protolytic elimination of H₂ from AlH(CH₃)₂ + CH₃SH to form Al(CH₃S)(CH₃)₂ in the gas phase / ωB97X-D3(BJ) / r(Al–H) of the reacting bond in the first reactant: 1.59 Å / MBO(Al–H) for the reacting bond in the first reactant: 0.94 / Al partial charge in the first reactant (Hirshfeld scheme): 0.55 e / r(H-S) for the reacting bond of reactant 2: 1.34 Å / H–S Mayer bond order in the second reactant (reacting bond): 0.98